Simulation summary

compound	system	theory	remark	bond cleavage energy at 0 K [eV]
reaction ScHCl₂(g) → ScHCl(g) + Cl(g)	-	PBE0-D3(BJ)//ωB97X-D3(BJ)	not checked against measurements	5.16
removal of NH₂ from gaseous RuCl₂(NH₂) to leave RuCl₂	-	CCSD(T)//ωB97X-D3(BJ)	not checked against measurements	2.20
gas-phase dissociation SiMe(NH2) → SiMe + NH2	-	B2GP-PLYP-D3(BJ)//ωB97X-D3(BJ)	not checked against measurements	4.47
reaction WOCl₄(g) → WOCl₃(g) + Cl(g)	-	ωB97M-V//ωB97X-D3(BJ)	not checked against measurements	2.75
reaction PO(OH)₂(g) → P(OH)₂(g) + O(g)	-	PBE0-D3(BJ)//ωB97X-D3(BJ)	not checked against measurements	5.34
removal of OH from gaseous NbO(OH)₂ to leave NbO(OH)	-	CCSD(T)//ωB97X-D3(BJ)	not checked against measurements; some of this molecule's thresholds have a large triples correction	5.43
gas-phase dissociation CoH(chd) → Co(chd) + H	chd: 1,3-cyclohexadiene	ωB97M-V//ωB97X-D3(BJ)	not checked against measurements; a ground state's spin is unsure	3.26
the gas-phase dissociation Si(nPr)Cl → Si(nPr) + Cl	-	PBE0-D3(BJ)//ωB97X-D3(BJ)	not checked against measurements	4.48
the gas-phase dissociation GeMe4 → GeMe3 + CH3	-	ωB97M-V//ωB97X-D3(BJ)	not checked against measurements	3.44
the gas-phase dissociation ZrCl4(OH2) → ZrCl3(OH2) + Cl	-	PBE0-D3(BJ)//ωB97X-D3(BJ)	not checked against measurements	4.71
gas-phase dissociation CoCl2(NHMe2) → CoCl(NHMe2) + Cl	-	r2SCAN-D4//ωB97X-D3(BJ)	not checked against measurements	3.77
gas-phase dissociation SiF3(OtBu) → SiF3 + OtBu	-	B2GP-PLYP-D3(BJ)//ωB97X-D3(BJ)	not checked against measurements	5.52
gas-phase dissociation SiCl3(dmp) → SiCl2(dmp) + Cl	dmp: 3-dimethylaminopropyl	PBE0-D3(BJ)//ωB97X-D3(BJ)	not checked against measurements	4.37
gas-phase dissociation Ir(Me-amd)(C2H4) → Ir(Me-amd) + C2H4	Me-amd: N,N'-dimethylacetamidinato	r2SCAN-D4//ωB97X-D3(BJ)	not checked against measurements	2.77
the gas-phase dissociation BFCl2 → BFCl + Cl	-	CCSD(T)//ωB97X-D3(BJ)	not checked against measurements	5.13
the gas-phase dissociation IrCp(SMe2) → Ir(SMe2) + Cp	-	B2GP-PLYP-D3(BJ)//ωB97X-D3(BJ)	not checked against measurements; a ground state's spin is unsure	3.75
gas-phase dissociation CoCl2(NMe3) → CoCl(NMe3) + Cl	-	r2SCAN-D4//ωB97X-D3(BJ)	not checked against measurements	3.78
the gas-phase dissociation SiH3(dmae) → SiH3 + dmae	dmae: 2-dimethylaminoethoxo	r2SCAN-D4//ωB97X-D3(BJ)	not checked against measurements	4.18
removal of NH₂ from gaseous MoCl₄(NH₂) to leave MoCl₄	-	r2SCAN-D4//ωB97X-D3(BJ)	not checked against measurements	2.20
the gas-phase dissociation AsOBr → AsO + Br	-	PBE0-D3(BJ)//ωB97X-D3(BJ)	not checked against measurements	2.94
reaction GaHCl₂(g) → GaHCl(g) + Cl(g)	-	B2GP-PLYP-D3(BJ)//ωB97X-D3(BJ)	not checked against measurements	4.31
gas-phase dissociation Al(EtCp) → Al + EtCp	-	B2GP-PLYP-D3(BJ)//ωB97X-D3(BJ)	not checked against measurements	3.93
gas-phase dissociation InMe(OtBu) → In(OtBu) + CH3	-	B2GP-PLYP-D3(BJ)//ωB97X-D3(BJ)	not checked against measurements	0.55
gas-phase dissociation Sn(OH)(Me-amd) → Sn(OH) + Me-amd	Me-amd: N,N'-dimethylacetamidinato	PBE0-D3(BJ)//ωB97X-D3(BJ)	not checked against measurements	3.40